crystal	symmetry	system	method	remark	result
Pb1 S1 Sn1 Te1	#160	neutral vacant tellurium site, 28-atom cell, from the pure elements	DFT (PBEsol)	-	energy of formation 1.9 eV
β-germanium nitride	#176	oxygen-on-nitrogen substitution (site 1 of 2), 1 in 16	DFT (PBE)	-	unit cell dimension a 8.165 angstrom; cell length c 3.136 angstrom; average distance from the dopant site to its 3 nearest neighbors 1.936 angstrom; relative change in volume per atom 1.940 %
C3 Ta2 Ti1	#71	neutral titanium on the tantalum site, 30-atom cell, from the pure elements	DFT (PBEsol)	-	energy of formation -0.6 eV
V2MoWO8	P1	-	DFT (PBE)	-	E_form -2.0 eV atom⁻¹
Al1 Mg1 (10-10)	#166	3.5 Å film	DFT (PBEsol)	doubtful	mean density of states in a window of roughly ±0.2 eV centred on E_F 0.616 states/eV per atom
TaW2Mo2	C2/m	(100) surface, 19.4 Å film	DFT (PBEsol)	-	WF 4.4 eV
Bi1 F4 Tl1	#4	neutral thallium on the bismuth site, 24-atom cell	AM05	-	calculated largest energy gap near the Fermi level 2.108 eV; calculated energy separation between the highest filled and lowest empty states 2.108 eV
Bi2O2Se (bismuth oxyselenide)	#139	(100) surface, 3.9 Å film	DFT (PBEsol)	-	γ_surf 0.4 J/m^2